Simulation summary

We ran PET-OMAD-S (machine-learned potential) on ordered Sn0.5Si0.5O2 (I-4, tetragonal) and found that its V/N is 18 Å^3/atom. When FeB-type YPt is calculated with GGA-PBEsol, the V/N is 21 Å^3/atom.